DFT results

Crystal & Space group & Functional & Remark & Result \\
\hline
ScTi4Co3Pd12 & R3m & DFT (PBEsol) & the magnetic order is undecided & maximum local moment m_max 1.11 μB; magnetisation μ0M 0.12 T; Fermi-level spin polarization magnitude 78 %; ferromagnetic stabilization energy relative to the lowest competing magnetic order 3 meV per magnetic atom \\
orthorhombic copper manganese selenide (Cu2Mn3Se4) & Pna2_1 & HSE06 hybrid DFT & - & calculated energy gap 2.15 eV \\
rhombohedral CaAuOF & R3m & r2SCAN meta-GGA & - & shear elastic modulus 16 GPa; modulus of elasticity in tension 45 GPa \\
tetragonal nickel palladium thallium hydride (NiPd5Tl2H) & P4/mmm & DFT (PBEsol) & - & formation energy -0.19 eV/atom \\